r²SCAN predicts that Ti4SiGeW2C8 in Cm, monoclinic has a mean distance from Si to its 4 nearest neighbours of 1.929 Å and a mean distance from Ge to its 4 nearest neighbours of 2.013 Å.

r²SCAN predicts that Si2GeO6 in C2, monoclinic has a mean distance from Si to its 4 nearest neighbours of 1.619 Å.

GGA-PBEsol gives Li4Zn2SiGeS8 in C2, monoclinic a mean distance from Si to its 4 nearest neighbours of 2.138 Å and a mean distance from Ge to its 4 nearest neighbours of 2.223 Å.

HSE predicts that beta-distrontium silicate in P2_1/c, monoclinic has a mean distance from Si to its 4 nearest neighbours of 1.634 Å.

r²SCAN gives Mg8SiGe3O16 in Pm, monoclinic a mean distance from Si to its 4 nearest neighbours of 1.647 Å and a mean distance from Ge to its 4 nearest neighbours of 1.763 Å.